r²SCAN+D4 predicts that triclinic MgHg3Zn2S2Se4 (space group No. 1) has a directionally averaged hole effective mass (harmonic mean) of 0.220 m_e and an energy relative to the composition-weighted average of Mg2ZnSSe2 and Hg2ZnSSe2 in their Imm2 forms of 2.367 meV/atom. HSE06 gives tetragonal Ca6AgAuSn4 (space group No. 139) a theoretical VBM–CBM gap of 0.00 eV. r²SCAN gives VCu (space group P4/nmm) (at 16 GPa) a min. optical phonon freq. at Γ (imag. as negative) of 181.0 cm-1. LDA gives monoclinic CdSnZn2Te4 (space group No. 12) a mean density of states in a window of roughly ±0.2 eV centred on E_F of 0.182 states/eV per atom. GGA-PBEsol predicts that Ru2AlNi (space group Pmm2) (remark: without LO-TO splitting) has an ω_max(Γ) of 342 cm-1. r²SCAN predicts that CaIn2Zn3 (space group P4/mmm) (remark: doubtful) has a mean density of states in a window of roughly ±0.4 eV centred on E_F of 0.337 states/eV per atom. r²SCAN gives rhombohedral Hg3Mg4Se7 (space group No. 146) a V/N of 27.6 Å³ per atom. GGA-PBEsol predicts that trigonal In3Al3NP5 (space group No. 156) (at 3 gigapascals) has a V/N of 20.4 Å³ per atom.